Simulation summary

* monoclinic zirconia [P21/c, monoclinic], Sr_Zr-Ga_Zr complex, q = -3: DFT (r2SCAN) Q_O (Bader, single atom at r = 4.4 Å from the defect centre) -1.36 e
* the second intermediate in the aqueous cleavage of the Si-O bond of SiF3-OSiH3 (a cluster model of SiO2) by HF, 2 further explicit waters, etchant at 1 mol/L, associative path; at this point: adduct: ωB97M-V/SMD//B3LYP-D4 Wiberg bond order between the central Si and the leaving O 0.41, IAO partial charge of the central Si 2.01 e, IAO charge on the leaving O -0.84 e
* interstitial H in amorphous In-Sc oxide (In:Sc = 5:1), 12 sampled sites that can trap electrons, Fermi level at the conduction band minimum: hybrid DFT (HSE06) (remark: a learned potential made the glass; not checked against measurements) proportion of sites with a stable charge of +1 100 %
* AlN (P63mc) with In on 2.78% of the Al sites (1.3×10²¹ cm⁻³), periodic array of neutral dopants, at the undoped r2SCAN lattice: DFT (r2SCAN) (remark: not checked against measurements) average linear lattice expansion if the cell were free to relax 0.408 %, eigenstrain along the c axis 0.465 %, lattice strain perpendicular to the c axis upon cell relaxation 0.379 %, fractional lattice constant change divided by dopant number density 3.06 Å^3, theoretical ΔEg from dopant-induced strain only -0.107 eV
* uncoated hexagonal La2O3 (0001), ordered monolayer of the carboxylic acid C13H26O2 (R-COOH → RCOO* + H*, R = dodecyl, H* on a surface anion), grafting density 2.99 molecules/nm², 2 per simulation cell: optB88-vdW on rev-vdW-DF2 geometries (remark: this kind of calculation missed its lab check; such changes were mostly too negative; includes a rearrangement of the surface) ΔWF upon coating (vacuum-level offset, band bending not included) -0.92 eV
* a-InZnO (In:Zn = 1:2), O atom (bonded to 3 In and 1 Zn at 1.99 to 2.40 Å), melt-quench model no. 5, without defects: r²SCAN with semicore states (remark: such values missed their lab check; a learned potential made the glass) ¹⁷O QCC (C_Q) -1.91 MHz
* fluorinated wurtzite ZnO(10-10), with 11.9 F per nm², Al atom (in C2H6Al; bonded to 2 C, and to F and O of the surface) of reacted AlMe2Cl (split into C2H6Al (on F, O and Zn) and Cl (on Zn)), coverage 0.75 per nm²: r²SCAN ΔSCF on r²SCAN+rVV10 geometries (remark: its lab check passed, but had no case like this; the surface is metastable, as it has a lower form; its calibration, in a metal, may not carry over; other products may be lower) Al 2p3/2 core ionization energy (relative to the vacuum level of the surface with no adsorbate, calibrated using one experimental peak) 80.01 eV
* one Cd atom on a free-standing octahedral (1T) ZrS2 monolayer missing one S atom from the upper face and a nearest S atom from the lower face: RPBE on r²SCAN+rVV10 geometries (remark: the same calculation in r2SCAN+rVV10 missed its lab check; the empty opening is metastable) binding energy at the most stable site, relative to the free atom (positive = bound) 0.37 eV, ETS (through-sheet penetration, free atom = 0) 1.49 eV, most favorable site energy, adatom on the perfect sheet as reference -0.59 eV, energy relative to an adatom on the pristine sheet at the transition state for passing through 1.27 eV
* Si2H6 adsorbed on bare TiN(111), ending in Ti, coverage 1.08 per nm², intact: r²SCAN+rVV10 (remark: the slab's magnetism is unchecked; the slab's magnetism is probably much exaggerated; at best metastable, as a reacted form is lower in r2SCAN+rVV10) work function change upon adsorption -0.25 eV, absolute value of the Hirshfeld magnetic moment on the adsorbate 0.09 μB
* silicon [Fd-3m, cubic], ordered alloy with Se substituting for 1 of 16 Si atoms, R3m Si15Se cell, zero net charge, (111)[11-2] shear deformation with all other strains free to relax: DFT (r2SCAN) (remark: the cell distorts with no load, and only one orientation of that was followed; a metastable form, as the cell has a lower one with no load) strain along the plane normal under 1.4% shear 0.0 %, strain along the plane normal under 3.5% shear 0.0 %, strain along the plane normal under 7% shear 0.1 %, strain along the plane normal under 8.8% shear 0.1 %, strain along the plane normal under 10.5% shear 0.1 %, strain along the plane normal under 11.4% shear 0.1 %
* β-Ga2O3 [C2/m], C on O's site next to a vacancy of O, on the O site with 4 Ga neighbours at a mean 2.01 Å and the O site with 3 Ga neighbours at a mean 1.87 Å, net spin 1 μB at charge +3 and 0 μB at charge +2: hybrid DFT (HSE06) (remark: one charge is never the lowest (negative U); the pair isn't bound at some charges; the host also self-traps holes; such barriers missed their lab check, and real ones can be far lower) height of the crossing point above the initial-state minimum in the configuration coordinate diagram, hole capture at q = +2 0.00 eV, Marcus barrier for hole capture in charge state +2 0.00 eV
* α-cristobalite SiO2(101) with 4.9 single silanols per nm², band of the antisymmetric N-C stretch of CH3 bonded to N (mixed with the rock of CH3 bonded to N; the lower in wavenumber of 2 such; one mode per cell) at the reacting site after the step O-H* + HfCp(NMe2)3 → O-Hf(C5H5)(NMe2)2* + HNMe2, 1.6 nm² cell: DFT (PBEsol) (remark: such values missed their lab check in r2SCAN+rVV10; the product may have lower forms) ω_harm 1130 cm^-1
* wurtzite gallium nitride, F_i-Li_Ga complex, spin-polarized, total moment 0 μB at charge state +1 and 1 μB at charge state 0: hybrid DFT (HSE06) (remark: the same atoms are lower as another defect; the spin is unsure; may be a broken-symmetry spin state) (1+/0) donor level above the valence band 0.39 eV, (1+/0) donor level below the conduction band 2.82 eV
* thermal ALD of Cu on Cu(111) from Cu(acac)2, then NH3, then H2, doses: 10 Pa for 2 s then 100 Pa for 10 s then 100 Pa for 10 s, with 5 s purges, acac: acetylacetonate: a mean-field microkinetic model on rev-vdW-DF2 (worse than guessing on published processes) (remark: this model missed its lab check; the precursor already loosens a ligand as it lands; the model has no sink for the precursor's carbon, so any that stays limits growth; self-limited growth) net GPC (Cu, 100 °C) 1.3 atoms/nm², net GPC (Cu, 300 °C) 5.5 atoms/nm², net GPC (Cu, 400 °C) 5.8 atoms/nm²
* Ti [P63/mmc], free-standing 0.58 nm diameter [0001] nanowire, 7 atoms per repeat: DFT (r2SCAN) (remark: this method missed its lab check on elements' work functions; partly reconstructed from the ideal cut; magnetic here, unlike the bulk, perhaps spuriously; counted from a Fermi level inside its gap) workfunction ϕ 3.21 eV
* splitting of (CH3)2NNH2* into N(CH3)2* and NH2* on the (111) face of iridium with preadsorbed chlorine at 7.8 × 10¹⁴ cm⁻², slab area 1.03 × 10⁻¹⁴ cm² per cell: rev-vdW-DF2 (remark: this method missed its lab check on clean surfaces' barriers; the barrier may be too high, as the path starts above the reactants' lowest state; the saddle has no imaginary mode on a rigid slab; the layer rearranges into a higher form than its reference, and a lower one may exist; the search may have missed a lower arrangement of the layer) forward activation barrier from the adsorbed reactant 1.53 eV, TS energy shift, covered minus clean surface, gas-referenced 1.82 eV
* wurtzite aluminum nitride [P63mc, hexagonal], Ca_Al-Ca_Al complex, charge -1, spin 1/2, about Cs symmetry, nucleus: N with 4 Al at 1.87 to 1.91 Å, 2.83 Å from the atom with the most spin, mean of 2 alike: r²SCAN on HSE06 geometries (remark: in a test radical the isotropic part was over 25% off the all-electron value) a_iso(¹⁴N) 4.78 MHz, axial part b of the ¹⁴N hyperfine interaction (A∥ = a_iso + 2b) 2.88 MHz
* an O vacancy with added 2 F near the interface of amorphous Al2O3 on amorphous SiO2, 1.7 Å into the amorphous SiO2 from interface 1: hybrid DFT (HSE06) (remark: one site in one model; includes a wider rearrangement of the stack; this method missed its lab check) (+1/0) charge transition level above the a-Al2O3 VBM 0.86 eV
* β-silicon nitride, Si_N-C_N complex, charge -1, spin 1/2, on the N site with 3 Si at a mean 1.73 Å and the N site with 3 Si at a mean 1.73 Å, about C1 symmetry, nucleus: C with 4 Si at 1.82 to 1.95 Å, part of the defect, 3.37 Å from the atom with the most spin: r²SCAN on HSE06 geometries (remark: this charge is never the stable one; in a test radical the isotropic part was over 25% off the all-electron value) carbon-13 contact hyperfine coupling 87.2 MHz, axial component b of the carbon-13 hyperfine tensor (A∥ = a + 2b) 6.39 MHz
* the aqueous cleavage of the Si-N bond of Si(NH2)3-NH2 (a cluster model of silicon nitride) by HF2⁻, 2 further explicit waters, etchant at 1 mol/L, associative path: ωB97M-V/SMD//B3LYP-D4 (remark: this method missed its lab check) ΔG of the reactant complex vs. separated reactants (25 °C) 26.2 kJ/mol, Gibbs free energy of the first transition state (Si-F bond formation) relative to the separated reactants at 25 °C 42.4 kJ/mol, ΔG(INT1, adduct) at 25 °C relative to separated reactants -20.3 kJ/mol, free energy of intermediate 2 (an adduct) with respect to the isolated reactants at 25 °C -19.4 kJ/mol, G_rel(TS2) at 25 °C (Si–N bond rupture, isolated reactants = 0) 6.3 kJ/mol, relative Gibbs energy of the post-reaction complex (25 °C, separated reactants as zero) -60.0 kJ/mol
* zinc-blende cadmium telluride [F-43m, cubic], N_Te center, growth conditions chosen to minimise the dopant's formation energy, chemical potentials of -1.03 eV (N) and -1.03 eV (Te) referenced to the elements: r²SCAN+rVV10 with HSE06 band edges (remark: not checked against measurements) E_form at the VBM (q = +1) 4.23 eV, E_form at the VBM (q = -1) 3.75 eV, formation energy (EF = Eg/2) 2.96 eV
* amorphous HfO2 on amorphous SiO2, interstitial H (charge +1; 0.9 Å into the amorphous SiO2 from the interface; nearest its centre are H at 0.0 Å, O at 1.0 Å and O at 1.7 Å) in a stack: PBEsol on HSE06 geometries (remark: atoms' shifts narrowly missed their lab check; one small model of the interface) defect-induced O 1s XPS binding energy shift in the initial-state approximation, averaged over the 2 atoms forming the higher-valued of 2 sets located 2.9 Å from the center of the defect 0.57 eV, Hf 4f ΔBE due to the defect (initial state, single atom, r = 3.0 Å from the defect centre) 0.48 eV, Si 2p ΔBE due to the defect (initial state, single atom, r = 3.1 Å from the defect centre) 0.52 eV, O 1s ΔBE due to the defect (initial state, single atom, r = 3.2 Å from the defect centre) 0.27 eV, O 1s ΔBE due to the defect (initial state, single atom, r = 3.3 Å from the defect centre) 0.21 eV, O 1s ΔBE due to the defect (initial state, single atom, r = 3.4 Å from the defect centre) 0.40 eV
* W2C [P-31m], Sc migration by the vacancy mechanism, on W's site, paired with a vacancy of W: DFT (r2SCAN) (remark: not checked against measurements; activation energies built on it missed their lab check) in-plane migration barrier, (001) plane 3.20 eV, upper bound on the migration barrier for three-dimensional diffusion 3.28 eV, highest transition-state energy among the impurity hops, referenced to the ground-state impurity–vacancy complex 2.33 eV
* gas-phase dissociation IrMe(CO)3 → IrMe(CO)2 + CO: CCSD(T)//ωB97X-D3(BJ) (remark: not checked against measurements) energy required to break the bond at T = 0 K 1.82 eV
* amorphous phase of In-Ga-Zn-O with 3:2:1 cation stoichiometry, Ga atom (bonded to 5 O; 3.91 Å from the defect) at an O vacancy holding two H (charge +2; as one H on metal and a hydroxyl; the missing O was bonded to 2 In and 2 Ga; nearest metals Ga at 1.7 Å, In at 2.3 Å, In at 2.4 Å, Ga at 2.6 Å and In at 3.5 Å): LAK on r²SCAN geometries (remark: such values missed their lab check; a learned potential made the glass) ⁷¹Ga quadrupole coupling constant (C_Q) -10.9 MHz
* NiCl2 adsorbate on delta-Ni2Si(100) indexed with b < a < c, Ni termination, precovered with Cl at 5.7 nm⁻², slab area 1.05 × 10⁻¹⁴ cm² per cell: rev-vdW-DF2 (remark: this method missed its lab check on clean surfaces; an adsorbed state may be short-lived; it may split as it lands) adsorption energy ΔE_ads (exothermic negative) -3.30 eV, adsorption energy penalty vs. the clean surface (positive = weaker binding) 0.59 eV
* ZrCl4/GaAs(100)(2×2) with As–S dimer termination, adsorbed as the whole molecule, 0.78 per square nanometre: r²SCAN+rVV10 E_def(surface) 0.04 eV, E_def(adsorbate) 0.33 eV, interaction energy between the distorted adsorbate and distorted surface -1.29 eV, E_ads,nl (nonlocal dispersion part of the adsorption energy) -0.45 eV, change in zero-point energy upon adsorption 0.01 eV, highest harmonic vibrational frequency of the adsorbate 406 cm^-1
* amorphous phase of In-Ga-Zn-O with 3:1:1 cation stoichiometry, O atom (bonded to 2 In, 1 Ga and 1 Zn; 2.32 Å from the defect) at interstitial H (charge +1; as a hydroxyl; nearest metals In at 2.6 Å, In at 2.6 Å, In at 2.6 Å, Ga at 2.7 Å and In at 2.8 Å): HSE06 on r²SCAN geometries (remark: such values missed their lab check; a learned potential made the glass; includes a lasting rearrangement of the glass) ¹⁷O QCC (C_Q) -3.13 MHz
* gas-phase dissociation Y(NMe2)2(OH)⁺ → Y(NMe2)(OH)⁺ + NMe2: ωB97M-V//ωB97X-D3(BJ) (remark: not checked against measurements) 0 K dissociation energy 1.90 eV
* wurtzite ZnO with Na on 4.17% of the cation sites and B on 4.17% of the cation sites, stress-free, one quasi-random Zn44Na2B2O48 cell, lowest unconstrained path found for polarization reversal in 48 formula units: HSE06 on r²SCAN+rVV10 geometries (remark: not checked against measurements) ferroelectric switching energy barrier 47.2 meV per formula unit
* product complex of the gas-phase protolysis Rh(hfac)(CO)2 + H2O2 → Rh(OOH)(CO)2 + Hhfac, singlet; Hhfac: hexafluoroacetylacetone (enol), hfac: hexafluoroacetylacetonate: ωB97X-D3(BJ) ΔS(298 K, 1 bar) relative to separated reactants -155.2 J/(mol K), Hirshfeld charge of the first reactant fragment 0.02 e
* a-GaZnO (Ga:Zn = 2:1), O atom (bonded to 1 Ga and 2 Zn; to 1 Ga and 3 Zn without the defect; 3.00 Å from the defect) at an O vacancy with one H 2.5 Å away (charge -1; as H on metal; the missing O was bonded to 2 Ga and 2 Zn; the metals nearest to the vacant site are Zn at 1.6 Å, Ga at 2.1 Å, Ga at 2.2 Å, Zn at 2.4 Å and Ga at 3.6 Å): LAK on r²SCAN geometries (remark: such values missed their lab check; a learned potential made the glass; metals trap two of the electrons) ¹⁷O QCC (C_Q) 3.97 MHz